Simulation summary

Q: What does r2SCAN+rVV10 give for GeS2 (Ibam, No. 72)?
A: The calculated VBM–CBM gap is 2.17 eV.
Experimentally, GeS2 (amorphous) has an optical gap of 3.2 eV (298 K, approximate).

Q: What does PET-OMat-S (machine-learned potential) give for Y2O2Se (P-3m1, No. 164) (+2.4% equibiaxial strain in (0001))?
A: The E(ε) − E(0) is 12.00 meV/atom and the average in-plane stress (σxx + σyy)/2 (tensile > 0) is 4.357 GPa.

Q: What does HISS give for InGaNBi (Pmn21, No. 31) (in the InGaNSb lattice)?
A: The calculated VBM–CBM gap is 0.00 eV.

Q: What does DD-r2SCANH give for Au2BaSiTe3Se (P1, No. 1) (ε_[100] = -0.8%, uniaxial)?
A: The calculated Eg (direct) is 1.648 eV.

Q: What does DFT-PBEsol give for SnPbSTe (P2/m, No. 10)?
A: The K0 is 53 GPa.

Task: estimate the DFT-HSE06 result for ordered Zn0.5Cd0.5SnP1.5Sb0.5 (P1, No. 1).
Answer: formation enthalpy -0.15 eV per atom

Task: estimate the PET-OMat-S (machine-learned potential) result for B1 MgSe.
Answer: average volume per atom 20.9 Å3/atom

Q: What does SOGGA give for InTl3Ba4As4 (Cm, No. 8) (remark: doubtful: it includes the strain energy of another functional's geometry)?
A: The formation enthalpy is -0.70 eV per atom.